With r²SCAN, we obtain for Ba2InO3Cl (space group P4/nmm) a volume per atom of 19.3 Å^3/atom. Calculations on HfCoH6 (space group C2/m) with r²SCAN yield a volume per atom of 6.7 Å^3/atom. With r²SCAN+rVV10, we obtain for Ag₂IBr (space group Pmmm) a volume per atom of 25.8 Å^3/atom. Calculations on Cu6NiS7 (space group P3m1) with r²SCAN yield a volume per atom of 16.9 Å^3/atom. Calculations on KAu (space group I4/mmm) with rev-vdW-DF2 yield a volume per atom of 47.3 Å^3/atom. Calculations on W₄Si₈N₁₆Se₃ (space group Pc) with r²SCAN+rVV10 yield a volume per atom of 13.7 Å^3/atom. Calculations on BaAg₂SiSe₄ (space group I4̄2m) with HSE06 yield a volume per atom of 26.5 Å^3/atom. Calculations on LiAlC (space group R-3m) with r²SCAN+rVV10 yield a volume per atom of 10.2 Å^3/atom.